Calculated properties

(0 0 1) La$_4$Al$_3$O$_{10}$ surface (I4/mmm); PBEsol; WF: 2.60 eV
ordered Sr$_{0.25}$Ca$_{0.75}$MgSi$_2$O$_6$ (P2); r2SCAN+rVV10; D$_{calc}$: 3.44 g cm⁻³; energy relative to competing phases: 2 meV per atom; E$_{coh}$ per atom: 6.31 eV/atom